At the rMS-RPBEl level, the (110) surface plane of Zn2OS (I-42d) (8.7 Å film) shows a VBM depth below vacuum of 5.76 eV.
At the BEEF-vdW level, the (10-10) surface plane of CaCuBi (P63mc) (15.9 Å film) shows a VBM depth below vacuum of 4.05 eV.